{"formula": "In3ScSe6Y2", "sg": "C2/m", "case": "(010) facet, d_slab = 12.0 Å", "xc": "MS1", "remark": "doubtful: it includes the strain energy of another functional's geometry", "surface energy [J/m²]": 0.57}
{"formula": "Co2Fe3Mn", "sg": "Cmmm", "case": "(010) facet, d_slab = 6.0 Å", "xc": "HSE06", "remark": "doubtful: it includes the strain energy of another functional's geometry", "surface energy [J/m²]": 2.77}
{"formula": "AuPd8Zn2", "sg": "C2/m", "case": "(001) facet, d_slab = 5.9 Å", "xc": "HSE12", "remark": "doubtful: it includes the strain energy of another functional's geometry", "surface energy [J/m²]": 1.51}
{"formula": "GaSi3Y3", "sg": "Imm2", "case": "(100) facet, d_slab = 9.7 Å", "xc": "PBEsol", "surface energy [J/m²]": 1.37}
{"formula": "SrHSBr", "sg": "P63mc", "case": "(11-20) surface, 7.0 Å film", "xc": "r2SCAN", "surface energy [J/m²]": 0.37}
{"formula": "Ba5MgSr4", "sg": "P4/mmm", "case": "(110) facet, d_slab = 12.3 Å", "xc": "LDA", "remark": "doubtful: it includes the strain energy of another functional's geometry", "surface energy [J/m²]": 0.38}
{"formula": "AgMgSc4Zn2", "sg": "R-3m", "case": "(11-20) facet, d_slab = 7.2 Å", "xc": "r2SCAN+SOC", "remark": "doubtful: it includes the strain energy of another functional's geometry", "surface energy [J/m²]": 1.32}
{"formula": "CaCuMg", "sg": "Pbcm", "case": "(100) facet, d_slab = 17.1 Å", "xc": "PBEsol", "surface energy [J/m²]": 0.70}
{"formula": "Co3IrNb2", "sg": "P63/mmc", "case": "(10-10) facet, d_slab = 8.2 Å", "xc": "LDA", "remark": "doubtful: it includes the strain energy of another functional's geometry", "surface energy [J/m²]": 3.11}
{"formula": "BaGa2MgZn2", "sg": "P-3m1", "case": "(11-20) facet, d_slab = 6.6 Å", "xc": "HSE06", "remark": "doubtful: it includes the strain energy of another functional's geometry", "surface energy [J/m²]": 0.72}
{"formula": "Sr2CoPtO6", "sg": "I4/m", "case": "(100) surface, 10.5 Å film", "xc": "HSE06", "remark": "doubtful: it includes the strain energy of another functional's geometry", "surface energy [J/m²]": 0.81}
{"formula": "Co8Ta", "sg": "I4/mmm", "case": "(110) facet, d_slab = 10.6 Å", "xc": "LDA", "remark": "doubtful: it includes the strain energy of another functional's geometry", "surface energy [J/m²]": 3.60}
{"formula": "CdSb2", "sg": "P-3m1", "case": "(0001) facet, d_slab = 16.4 Å", "xc": "r2SCAN", "surface energy [J/m²]": 0.80}
{"formula": "Rb2PdH4", "sg": "I4/mmm", "case": "(100) surface, 12.0 Å film", "xc": "PBEsol", "surface energy [J/m²]": 0.22}
{"formula": "IrCoGe2", "sg": "P4/mmm", "case": "(110) surface, 6.2 Å film", "xc": "vdW-DF2", "remark": "doubtful: it includes the strain energy of another functional's geometry", "surface energy [J/m²]": -0.11}
{"formula": "CsF6HgNa", "sg": "P312", "case": "(11-20) facet, d_slab = 5.9 Å", "xc": "r2SCAN", "remark": "doubtful: it includes the strain energy of another functional's geometry", "surface energy [J/m²]": 0.32}
{"formula": "sodium tetraiodoaluminate", "sg": "I-4", "case": "(100) facet, d_slab = 7.1 Å", "xc": "LDA", "remark": "doubtful: it includes the strain energy of another functional's geometry", "surface energy [J/m²]": 0.04}
{"formula": "Ag2Au2Mg3", "sg": "R-3m", "case": "(0001) facet, d_slab = 6.7 Å", "xc": "HSE06", "remark": "doubtful: it includes the strain energy of another functional's geometry", "surface energy [J/m²]": 0.88}
{"formula": "Ba5Mg", "sg": "P4/mmm", "case": "(110) facet, d_slab = 12.3 Å", "xc": "PBEsol", "surface energy [J/m²]": 0.38}
{"formula": "diiron boride", "sg": "I4/mcm", "case": "(100) facet, d_slab = 5.0 Å", "xc": "PBEsol", "surface energy [J/m²]": 3.73}
{"formula": "AuIn4Pd", "sg": "P4/mmm", "case": "(101) facet, d_slab = 3.7 Å", "xc": "HISS", "remark": "doubtful: it includes the strain energy of another functional's geometry", "surface energy [J/m²]": 0.69}
{"formula": "VRhSb", "sg": "F-43m", "case": "(110) surface, 4.2 Å film", "xc": "r2SCAN", "remark": "doubtful", "surface energy [J/m²]": 1.30}
{"formula": "Zr2PtGa2", "sg": "P4/mbm", "case": "(100) surface, 6.5 Å film", "xc": "PBEsol", "surface energy [J/m²]": 2.07}
{"formula": "Ti2IrRh", "sg": "Cmcm", "case": "(001) surface, 8.5 Å film", "xc": "PET-MAD-S 1.6 (machine-learned potential)", "surface energy [J/m²]": 2.36}
{"formula": "Li2NbVSe4", "sg": "P-6m2", "case": "(11-20) surface, 3.4 Å film", "xc": "PBEsol+SOC", "surface energy [J/m²]": 0.98}
{"formula": "C5NbTa2V2", "sg": "I4/mmm", "case": "(110) facet, d_slab = 6.5 Å", "xc": "r2SCAN+SOC", "surface energy [J/m²]": 1.44}
{"formula": "CuTaTi", "sg": "P4/nmm", "case": "(100) facet, d_slab = 4.8 Å", "xc": "HSEsol", "remark": "doubtful: it includes the strain energy of another functional's geometry", "surface energy [J/m²]": 2.42}
{"formula": "neodymium dioxide", "sg": "C2/m", "case": "(010) facet, d_slab = 4.0 Å", "xc": "r2SCAN", "surface energy [J/m²]": 0.99}
{"formula": "NbO4V", "sg": "Cmm2", "case": "(100) facet, d_slab = 9.9 Å", "xc": "BEEF-vdW", "remark": "doubtful: it includes the strain energy of another functional's geometry", "surface energy [J/m²]": 0.86}
{"formula": "GdFe2B2", "sg": "I4/mmm", "case": "(101) surface, 6.7 Å film", "xc": "rev-vdW-DF2+U+SOC", "remark": "doubtful: it includes the strain energy of another functional's geometry", "surface energy [J/m²]": 2.52}
{"formula": "Ti5Sb", "sg": "Cmmm", "case": "(010) surface, 6.5 Å film", "xc": "r2SCAN+SOC", "surface energy [J/m²]": 2.26}
{"formula": "AlSc2Zn3", "sg": "P63/mmc", "case": "(10-10) facet, d_slab = 9.1 Å", "xc": "PBEsol", "surface energy [J/m²]": 1.49}